(101)-oriented alpha-cristobalite SiO2 with a silanol number of 4.9 OH/nm2 (all single silanols), reaction O-SiH2(NMe2)* + NH3 → O-SiH2(NH2)* + HNMe2 (co-reactant's ligand exchange; following O-H* + SiH2(NMe2)2 → O-SiH2(NMe2)* + HNMe2; the grafted Si is bonded to one O of the surface), 1.63 nm² cell; rev-vdW-DF2//r2SCAN+rVV10 (remark: not checked against measurements); adsorption energy before reaction (negative if bound) -0.63 eV; reaction energy (from the separated reactants to the separated products) 0.15 eV; reaction energy (from the separated reactants to the separated products, at the best site found) 0.06 eV; reaction energy (from the separated reactants to the adsorbed products, before desorption) -0.30 eV; desorption energy of the gaseous product 0.45 eV
am-HfO2 with a surface F concentration of 6.7 at./nm², C atom (bonded to 2 H, C and S) of intact adsorbed EtSH, coverage 0.84 per nm²; r2SCAN ΔSCF on r2SCAN+rVV10 geometries (remark: not checked against measurements; one small patch, and a learned potential made the glass; the surface is metastable, as it has a lower form); core-level C 1s binding-energy shift (relative to C bonded to 2 H, C and S in gaseous EtSH) -0.06 eV; initial-state part of the C 1s shift (relative to C bonded to 2 H, C and S in gaseous EtSH) 0.97 eV; final-state (screening) part of the C 1s shift (relative to C bonded to 2 H, C and S in gaseous EtSH) -1.03 eV
otherwise hydrogen-terminated Si(110) surface, band of the Si-H stretch of SiH bonded to Ge and two Si (one mode per cell) beside the reacting site before the step BH3(g) → BH2* + H* (at two bonded surface atoms (bare Ge and bare Ge)), 1.3 nm² cell; DFT (PBEsol) (remark: not checked against measurements); infrared intensity (per cell, field normal to the surface) 8.6 km/mol
dissociation of adsorbed CH3CH2I into adsorbed CH3CHI and H on C2H5-precovered Ru(0001) (4.9 C2H5 per nm²), 1.02 nm² cell; harmonic transition-state theory on RPBE//rev-vdW-DF2 (remark: the layer has a lower arrangement that the search missed; the barrier may be too high, as the path starts above the reactants' lowest state; the layer rearranges into a higher form than its reference, and a lower one may exist; the search may have missed a lower arrangement of the layer; may be too fast, as any rise to the separated fragments isn't counted; a reactant or product has no intact minimum; the reactant is unbound in this method, so this means little); log10 of the forward rate constant in s⁻¹ (200 °C) -7.9; log10 of the forward rate constant in s⁻¹ (300 °C) -4.4; log10 of the forward rate constant in s⁻¹ (400 °C) -1.9
beta-gallium oxide [#12], vacancy-calcium pair (V_O–Ca_Ga), on the O site with 3 Ga neighbours at a mean 1.91 Å and the Ga site with 6 O neighbours at a mean 2.00 Å, net spin 1 μB at charge +2 and 0 μB at charge +1, in a metastable form at charge +2; HISS; mass-weighted displacement ΔQ between the charge states (+2/+1) 3.43 amu^½ Å; largest displacement of an atom between the charge states (+2/+1) 0.25 Å
amorphous phase of In-Ga-Zn-O with 3:2:1 cation stoichiometry, In atom (bonded to 5 O; 3.22 Å from the defect) at interstitial H (charge +1; as a hydroxyl; nearest metals Ga at 2.3 Å, Zn at 2.5 Å, Ga at 2.7 Å, In at 2.7 Å and Ga at 3.0 Å); DFT (r2SCAN) (remark: not checked against measurements; a learned potential made the glass; without the cell's charged background, about 0.2 eV higher per unit of positive charge; with the core hole its sign may differ); initial-state In 1s binding-energy shift (relative to its element's mean in the defect-free film) 0.02 eV; initial-state In 1s binding-energy shift (relative to the same atom without the defect) 0.18 eV
HCO adsorbed on the Mo(110) surface precovered with 5.3 × 10^14 I atoms/cm², 1.12 nm² cell; r2SCAN+rVV10//rev-vdW-DF2 (remark: the same calculation in rev-vdW-DF2 missed its lab check on clean surfaces); formation energy (against CH4(g), H2O(g) and H2(g)) 0.93 eV; change in adsorption energy from the clean surface (positive if weaker) 0.68 eV
dangling bond on a Ga atom bonded to three N, with H added, near the interface of Si3N4 on the polar orientations of GaN, 0.6 Å into the GaN from interface 1, the Ga face, (0001), of GaN against Si3N4; HISS (remark: one site in one model; a lower structure may be missing; a form with H as a separate proton is probably lower; not checked against measurements); binding energy (positive if bound) relative to a free H atom (charge 0 before and after) 3.47 eV; binding energy (positive if bound) relative to a free H atom (Fermi level at the VBM of GaN) 0.46 eV
monoclinic zirconia, silicon-niobium pair (Si_Zr–Nb_Zr), charge -1, spin 1, about C1 symmetry, nucleus: O with 1 Si at 1.69 Å, 1 Zr at 2.16 Å and 1 Nb at 2.26 Å, 2.26 Å from the atom with the most spin; DD-PBE0 on HSE06 geometries; isotropic ¹⁷O hyperfine coupling a 1.67 MHz; axial ¹⁷O hyperfine coupling b (A∥ = a + 2b) -1.81 MHz; quadrupole coupling eQVzz/h of ¹⁷O -3.97 MHz; net spin on the atom (in its Voronoi cell) 0.059 electrons
wurtzite-type Zn0.67Mg0.33O with strontium substituted on 16.7% of the cation sites, stress-free, one quasi-random Zn24Mg16Sr8O48 cell, single domain; DFT (LDA) (remark: not checked against measurements); elastic constant C11 161 GPa; elastic constant C12 103 GPa; elastic constant C13 97 GPa; elastic constant C33 164 GPa; elastic constant C44 33 GPa
amorphous phase of In-Ga-Zn-O with 1:4:1 cation stoichiometry, O atom (bonded to 1 In and 2 Ga; 2.96 Å from the defect) (the higher in coupling of 2 such) at an O vacancy (charge +2; the missing O was bonded to 1 In, 2 Ga and 1 Zn; nearest metals In at 2.4 Å, Ga at 2.5 Å, Zn at 2.7 Å, Ga at 2.8 Å and Zn at 3.2 Å); HSE06 on r2SCAN geometries (remark: such values missed their lab check; a learned potential made the glass; includes a lasting rearrangement of the glass); quadrupole coupling C_Q of ¹⁷O 6.53 MHz
NH3(ad) → NH2(ad) + H(ad) on EtCp/Rh(111) (EtCp precoverage 1.9 × 10¹⁴ cm⁻²), 1.57 nm² cell; RPBE//rev-vdW-DF2 (remark: the clean surface's cell may differ in width); energy of the transition state less that on the clean surface, both relative to the gas 0.26 eV
4H-silicon carbide [#186], silicon-aluminum pair (Si_C–Al_Si), 4H polytype, charge +1, on the Si site with 4 C at 1.88 to 1.89 Å and the C site with 4 Si at 1.89 Å, atom: Al with 4 C at 1.92 to 2.25 Å and 4 Si at 2.47 to 2.57 Å, part of the defect; PBEsol ΔSCF on r2SCAN geometries (remark: such values missed their lab check, which had only other elements; less sure, as charge may have moved towards the hole); core-level Al 2p binding-energy shift (relative to Al on Si's site at charge -1) 1.58 eV
a rearranged form of amorphous InGaZnO4 with OH, after adsorbing 5.2 HCl per nm², 1.16 nm² cell; r2SCAN+rVV10 (remark: a rebuilt layer, which a real surface needn't reach; one patch of a glass that a learned potential made); mean Bader charge after the modification (lifted surface O bonded to 1 H of the added atoms) -1.21 e
wurtzite zinc oxide, lithium-silver pair (Li_i–Ag_Zn), in its lowest form at each charge; DD-r2SCAN (remark: not checked against measurements); relaxation volume (charge +1, Fermi level at the valence band top) 11.6 Å³; relaxation volume (charge +1, Fermi level at the conduction band bottom) 14.1 Å³; slope of the formation energy with tensile biaxial strain in the (001) plane (charge +1, Fermi level at the valence band top) -83 meV/%; slope of the formation energy with tensile strain under uniaxial stress along [100] (charge +1, Fermi level at the valence band top, minimum over orientations) -41 meV/%; slope of the formation energy with tensile strain under uniaxial stress along [100] (charge +1, Fermi level at the valence band top, maximum over orientations) -13 meV/%
the gas-phase dissociative ionization e⁻ + SeH(NHtBu) → SeH⁺ + NHtBu + 2 e⁻; B2GP-PLYP-D3(BJ)//ωB97X-D3(BJ) (remark: not checked against measurements); thermochemical threshold energy at 0 K 11.93 eV
wurtzite GaN [P63mc], Mg on Ga's site next to Sn on Ga's site, charge 0, atom: Mg with 4 N at 2.01 to 2.06 Å, part of the defect; r2SCAN ΔSCF (remark: such values missed their lab check, which had only other elements; the frozen core may make Mg's shifts 10 to 20% too large); core-level Mg 2p binding-energy shift (relative to Mg on Ga's site at charge -1) 0.43 eV; initial-state part of the Mg 2p shift (relative to Mg on Ga's site at charge -1) 0.44 eV; final-state (screening) part of the Mg 2p shift (relative to Mg on Ga's site at charge -1) -0.01 eV